When an O atom (bonded to 1 In, 1 Ga and 1 Zn; 2.93 Å from the defect) at an O vacancy (charge +2; the missing O was bonded to 1 In, 2 Ga and 1 Zn; nearest metals Ga at 2.2 Å, Ga at 2.2 Å, In at 2.3 Å, Zn at 2.7 Å and In at 3.3 Å) in InGaZnO$_4$ with an amorphous structure is calculated with LAK on r²SCAN geometries (remark: such values missed their lab check; a learned potential made the glass), the ¹⁷O NMR quadrupolar coupling parameter C_Q is 3.69 MHz.